Calculated properties

[DD-RSH-CAM] monoclinic hafnia (P2_1/c, No. 14), Co(Hf) (remark: this method missed its lab check on levels): PL FWHM (300 K, electron capture, initial charge -1) = 0.75 eV
[r2SCAN-D4//ωB97X-D3(BJ)] gas-phase ion-pair formation e⁻ + Mn(EtCp)2 → Mn(EtCp)⁺ + EtCp⁻ + e⁻ (remark: not checked against measurements; a ground state's spin is unsure): E_th (thermochemical, 0 K) = 8.04 eV
[harmonic transition-state theory on RPBE//rev-vdW-DF2] SiF2* → SiF* + F* on the Si-terminated tetragonal WSi2(112) surface (remark: the surface itself rearranges): log10(k_1/s⁻¹), forward step, T = 200 °C = 3.9, log10(k_1/s⁻¹), forward step, T = 300 °C = 5.4, log10(k_1/s⁻¹), forward step, T = 400 °C = 6.4, log10 of the site-normalized backward rate constant in s⁻¹ at unit coverages, 300 °C = 3.8, log₁₀ of the surface reaction probability per collision from the gas phase at 300 °C = -0.4
[HSE06-D3(BJ)//r2SCAN+rVV10 with a ωB97M-V cluster correction] H-terminated Si(111), reaction SiCl4(g) + H* → SiCl3* + HCl(g) (exchange with a surface group; the two bonds swap partners) at a surface Si atom, calculated in a cell of 1.15 square nanometers (remark: not checked against measurements): ΔE‡ relative to the adsorbed reactants = 2.95 eV, TS energy relative to isolated reactants = 2.56 eV, E_a,rev (from adsorbed products) = 2.34 eV, effective barrier with desorption included (largest climb from any state to a later one along the reaction path) = 2.95 eV
[r2SCAN with semicore states] non-crystalline In-Ga oxide of metal composition In:Ga = 3:1, O atom (bonded to 2 In and 1 Ga at 1.83 to 2.15 Å), quenched structure 3, no defects (remark: such values missed their lab check; a learned potential made the glass): ¹⁷O quadrupole coupling constant (C_Q) = 4.51 MHz
[LAK ΔSCF on r2SCAN geometries] a-InGaZnO4 model prepared by cooling at 270 K/ps, O atom (neighbours Ga at 1.84 Å (which has 4 O), In at 2.15 Å (6 O), In at 2.18 Å (4 O); 3.61 Å from the defect) at an O vacancy holding one H (charge -1; as H on metal; the missing O was bonded to 2 In and 1 Ga; nearest metals In at 1.8 Å, Ga at 2.1 Å, In at 2.4 Å, In at 3.5 Å and Ga at 3.5 Å) (remark: not checked against measurements; a learned potential made the glass; it may ionize in a larger cell; metals trap two of the electrons, and in HSE06 such forms are almost never as stable as charge +1; without the cell's charged background, about 0.2 eV higher per unit of positive charge): O 1s XPS binding energy shift vs. the mean over O atoms in the defect-free film = -0.74 eV
[ωB97M-V//ωB97X-D3(BJ)] dissociative ionization of gas-phase GaH2 by electron impact to give GaH⁺ + H + 2e⁻ (remark: not checked against measurements): E_th (thermochemical, 0 K) = 10.07 eV
[PBEsol] Ta (Im-3m), under a constant hydrostatic tension of 2 GPa, in tension along [100], other stresses relaxed, stress and strain counted from the hydrostatic state: σ_true (tension, ε = 15%) = 14.3 GPa, σ_true (tension, ε = 16.7%) = 14.6 GPa, σ_true (tension, ε = 17.5%) = 14.6 GPa, σ_true (tension, ε = 18.8%) = 14.1 GPa, σ_true (tension, ε = 20%) = 13.2 GPa
[transition-state theory on HSE06-D3(BJ)//r2SCAN+rVV10] a-Ta2O5 with a surface OH coverage of 4.7 per nm², bis(ethylcyclopentadienyl)ruthenium adsorbed on a full inhibitor layer of acetic acid (bound by AcOH + OH* → C2H3O2* + H2O; 3.9 per nm²), less one molecule per cell,, cell footprint 1.27 nm² (remark: not checked against measurements; one patch of a glass that a learned potential made; the slab has a lower form; with estimated vibrations): Arrhenius parameter E_a of molecular desorption at 250 °C = 1.50 eV, lg(k_des/s⁻¹), molecular desorption, T = 150 °C = 0.4, lg(k_des/s⁻¹), molecular desorption, T = 250 °C = 3.8, lg(k_des/s⁻¹), molecular desorption, T = 350 °C = 6.1
[HISS] an O vacancy in amorphous In-Ga oxide (In:Ga = 1:2), 180-atom sample no. 4, Fermi level at the conduction band minimum, against ½O2 (remark: a learned potential made the glass; not checked against measurements): formation energy at the most stable site in charge state 0 = 3.00 eV
[ωB97M-V//ωB97X-D3(BJ)] gas-phase electron-impact dissociative ionization SiCl2Br + e⁻ → Cl⁺ + SiClBr + 2e⁻ (remark: not checked against measurements): E_th (thermochemical, 0 K) = 15.72 eV
[scalar-relativistic ωB97M-V] isolated neutral He–Sb atom pair, b = 0 trajectory on the lowest electronic state found, as a function of relative translational energy (remark: not checked against measurements): closest-approach distance at 1000 eV = 0.2854 Å, closest-approach distance at 3000 eV = 0.1624 Å
[RPBE] the Σ17 (410)[001] symmetric tilt grain boundary in CsCl-type NiAl (remark: not checked against measurements): work of separation = 2.94 J/m²
[RPBE] O solute at the fcc Cu Σ7 (321)[-111] STGB, boundary loaded with 1.05 solute atoms per nm² (remark: the same calculation in r2SCAN missed its lab check): min. E_seg, E(most stable segregation site) − E(most stable site in bulk Cu) = -0.78 eV
[r2SCAN+rVV10] hydrogenated amorphous silicon nitride (SiN:H) with 20% H (modelled as Si44N62H26), reaction Si-H + NH3 → Si-NH2 + H2 of one molecule with one Si-H bond, at one 1.46 Å bond picked as typical, with the attacked Si bonded to 1 H and 3 N, and the leaving H to 1 Si, at the transition state (remark: the glass is a bond-switching model): Bader charge on the attacked Si atom = 2.99 e, Bader charge on the leaving H atom = -0.48 e, Bader charge of the nitrogen from the molecule = -1.50 e, net Bader charge on the transferring H = 0.36 e
[r2SCAN+rVV10 on rescaled rev-vdW-DF2 geometries] W in place of one Si atom 0.4 Å below the Si-terminated ZrSi2(021) surface, axes c < a < b, W relaxes off the site (remark: the same calculation in rev-vdW-DF2 missed its lab check on pure metals; a host atom moved far off its site): substitutional energy of W at the Si site (μ_W and μ_Si from the pure solids) = 1.98 eV, segregation energy E_seg with respect to the same type of site at a depth of 5.3 Å (negative if this site is favoured) = -1.23 eV
[HSE06-D3(BJ)//r2SCAN+rVV10] α-cristobalite SiO2(101) with 4.9 single silanols per nm², reaction O-Si(SiCl3)Cl2* + H2O → O-Si(SiCl3)Cl(OH)* + HCl (co-reactant's ligand exchange; following O-H* + Si2Cl6 → O-Si(SiCl3)Cl2* + HCl; the grafted Si is bonded to one O of the surface; SiCl3 = trichlorosilyl), 1.63 nm² cell (remark: r2SCAN+rVV10 missed its lab check on barriers): activation energy with respect to the adsorbed reactant = 0.54 eV, E_TS relative to separated reactants = -0.05 eV, activation energy of the reverse reaction starting from the adsorbed products = 0.59 eV
[optB88-vdW//rev-vdW-DF2] Al(CH3)2Cl* → Al(CH3)2* + Cl* on Rh(211) (remark: this method puts whole depositions too far uphill): surface reaction energy ΔE, each adsorbate in its own cell = -0.43 eV
[PBEsol on HSE06 geometries] nitrided SiO2 on Si(001), Si dangling bond (backed by three Si, a model of the Pb1 centre) (charge 0; spin moment 1 μB; 0.6 Å into the Si from the interface; nearest its centre are Si at 0.0 Å, Si at 2.3 Å and Si at 2.3 Å) in a stack (remark: atoms' shifts narrowly missed their lab check; one small model of the interface): Si 2p ΔBE due to the defect (initial state, single atom, r = 3.6 Å from the defect centre) = 0.02 eV, O 1s ΔBE due to the defect (initial state, single atom, r = 3.7 Å from the defect centre) = 0.00 eV, Si 2p ΔBE due to the defect (initial state, single atom, r = 3.7 Å from the defect centre) = 0.04 eV, average initial-state Si 2p BE shift due to the defect for 3 atoms 3.9 Å from its center = 0.00 eV, Si 2p ΔBE due to the defect (initial state, single atom, r = 4.0 Å from the defect centre) = 0.00 eV, Si 2p ΔBE due to the defect (initial state, single atom, r = 4.1 Å from the defect centre) = -0.01 eV
[scalar-relativistic r2SCAN] an isolated pair of neutral Br and Lu atoms, lowest electronic state found: highest occupied one-electron energy level at an internuclear separation of 0.8 Å = -2.99 eV, highest occupied one-electron energy level at an internuclear separation of 0.9 Å = -3.67 eV, highest occupied one-electron energy level at an internuclear separation of 1 Å = -3.97 eV, highest occupied one-electron energy level at an internuclear separation of 1.1 Å = -3.62 eV, highest occupied one-electron energy level at an internuclear separation of 1.2 Å = -3.71 eV, highest occupied one-electron energy level at an internuclear separation of 1.3 Å = -3.75 eV
[r2SCAN] barium-doped ZrO2 in the polar Pca2_1 phase, Ba on 3.12% of cation sites with compensating V_O on 1.56% of O sites, in-plane cell vectors of the polar phase's (111) plane scaled by -3% biaxial strain, own orientation of lowest energy, one special quasi-random Zr31BaO63 cell (remark: not checked against measurements): shortest cell edge in the pseudocubic setting = 5.023 Å, b_pc (a_pc ≤ b_pc ≤ c_pc) = 5.073 Å, long-axis lattice parameter of the pseudocubic cell = 5.237 Å
[PBEsol on r2SCAN+rVV10 geometries] free-standing Hf0.5Zr0.5O2 slab (parent phase: tetragonal P42/nmc, orientation: (110), cation layers: 6), indexing cell: 3.6 × 3.6 × 5.2 Å, cation order: alternating Hf/Zr planes, biaxial strain: -1.5%, adsorbates: none (remark: not checked against measurements; it may have no barrier to the lower form; only metastable): γ_surf (mean of both faces, relative to the equally strained crystal) = 1.77 J/m², total energy referenced to the zero-strain bulk monoclinic phase (space group P21/c) = 590.0 meV per cation, magnitude of the vacuum-level offset between the two faces = 0.01 eV
[harmonic transition-state theory on rev-vdW-DF2] hydrogen-assisted abstraction MoOCl4* + H* → MoOCl3* + HCl* on Mo(110) precovered with 10.7 H per nm², 1.12 nm² of surface per periodic cell (remark: this method missed its lab check on clean surfaces' barriers; an adsorbed state may be short-lived; it may split as it lands; the layer rearranges into a higher form than its reference, and a lower one may exist; only an estimate, as no saddle converged; may be too fast, as any rise to the separated fragments isn't counted): log10 of the forward rate constant in s⁻¹ at 200 °C, per site at unit coverages = -7.5, log10 of the forward rate constant in s⁻¹ at 300 °C, per site at unit coverages = -3.5, log10 of the forward rate constant in s⁻¹ at 400 °C, per site at unit coverages = -0.7
[r2SCAN + Landauer transport] hcp Ru(0001) / 7 atomic planes of Ta-terminated rock-salt TaN(111) / 3 atomic planes of hcp Ru(0001) / fcc Cu(111) junction, listed from the bottom up, matched at 12:9:12:13 surface cells, strained by up to 1.4%, each crystal's close-packed rows turned from the last one's by 30° then 30° then 16° (remark: this method missed its lab check on sharp joins of pure metals; an idealized interface; a lower structure may exist): RA = 2.13 fΩ m², electron reflection coefficient R (mean), bottom Ru side incidence = 79.8 %, 1 − T̄ for electrons incident from the upper Cu (T̄ = mean transmission probability) = 68.6 %, area-normalised Landauer conductance, G/A = 0.3489 ×10¹⁵ S/m²
[r2SCAN+rVV10] fluorinated anatase TiO2(101) surface bearing 10.3 F per nm², reaction Ti(CH3)3* + F* + Al(CH3)3(g) → Ti(CH3)4* + AlF(CH3)2(g) at a top Ti atom (originally bonded to 4 O and 2 F), simulation cell with a 1.16 nm² cross-section parallel to the surface (remark: not checked against measurements; a state may be metastable): reaction energy for uptake of the ligand = 0.41 eV
[r2SCAN] interstitial O in amorphous In-Ga-Zn-O with an In:Ga:Zn atomic ratio of 3:2:1, site forming a peroxide O–O dimer in charge state 0, first O bound to In (2.10 Å) and In (2.12 Å), second to Zn (2.18 Å) and In (2.21 Å) (remark: a learned potential made the glass; not checked against measurements, and a related check on crystals missed; a single hole may be bound too weakly; one site in one model; a lower form of another sort isn't counted): (0/−) charge transition level below the CBM = 0.50 eV, (−/2−) charge transition level below the CBM = 1.04 eV, (0/−) charge transition level above the VBM = 0.61 eV, (−/2−) charge transition level above the VBM = 0.07 eV
[LDA on r2SCAN+rVV10 geometries] substitutional Ta on the Al site at the 180° domain wall lying in the (21-30) plane of wurtzite AlN, kinked IDB*, kink spacing 2½ cells, migrating by kink motion, charge state +2, one defect per 82 Å² of wall (remark: not checked against measurements; uncorrected for its images' field, which can attract the wall): defect binding energy at the domain wall, where positive values favour binding = 0.105 eV, magnitude of the energy change of the defect from one domain to the other = 0.000 eV
[rev-vdW-DF2] solid Ru(C5H4F)2 (C5H4F has SMILES Fc1cc[cH-]c1), hypothetical P21/c molecular crystal with 4 formula units in the primitive cell, packing taken from the Fe analog (remark: this method missed its lab check on differences between like compounds; melting and decomposition are ignored; this method overstates metal-organics' vapor pressures, on average over tenfold; this functional's sublimation energies depend on the pseudopotentials): log₁₀[p_vap(25 °C)/Pa] = -0.2, log₁₀[p_vap(75 °C)/Pa] = 2.1, log₁₀[p_vap(125 °C)/Pa] = 3.8, sublimation temperature at 1 Torr vapor pressure = 348 K
[ωB97M-V//ωB97X-D3(BJ)] gaseous TiCpCl3, name: trichloro(cyclopentadienyl)titanium: cation relaxation energy (E_relaxed − E_neutral geometry) = -0.37 eV, anion relaxation energy (E_relaxed − E_neutral geometry) = -0.49 eV
[optB88-vdW//rev-vdW-DF2] CH3C(CH2)C(CH2)(CH3)O adsorbed on Ru(10-11) (remark: the same calculation in rev-vdW-DF2 missed its lab check): formation energy (gas-phase references: CH4, H2O, H2) = 3.52 eV
[r2SCAN+rVV10] Au_4 cluster on hydroxylated α-Al2O3(0001) with 15.3 bridging OH groups per nm², minimum-energy configuration found, non-reacted with the surface (remark: this method missed its lab check): binding energy per atom relative to isolated adatoms (positive = bound) = 1.31 eV, ΔE per atom relative to bulk metal = 1.49 eV, binding energy per atom relative to free atoms (positive = bound) = 2.33 eV, E_2 + E_2 − E_N (adsorbed clusters, N the total number of atoms) = 0.95 eV
[r2SCAN] amorphous In-Ga-Zn oxide (In:Ga:Zn = 1:1:2), Zn atom (bonded to 5 O; 3.68 Å from the defect) at interstitial H (charge -1; as H on metal; nearest metals Zn at 1.7 Å, Zn at 1.7 Å, Zn at 2.7 Å, In at 2.9 Å and Zn at 3.0 Å) (remark: such values missed their lab check; a learned potential made the glass; usually not the lowest form at this charge): ⁶⁷Zn quadrupole coupling constant (C_Q) = 24.2 MHz, electric-field-gradient (EFG) asymmetry η = 0.28